{"compound": "O vacancy with added NH near the interface of SiO2 on relaxed Si0.25Ge0.75(001)", "system": "0.0 Å deep in a-SiO2, measured from interface 1", "method": "HISS", "remark": "one site in one model; one charge is only metastable; the passivant doesn't stay bonded at the defect; its rebonding leaves an atom further out short of a bond; the same calculation in HSE06 missed its lab check", "(0/-1) charge transition level above the VBM of Si0.25Ge0.75 [eV]": 3.20, "(0/-2) charge transition level above the VBM of Si0.25Ge0.75 [eV]": 1.99}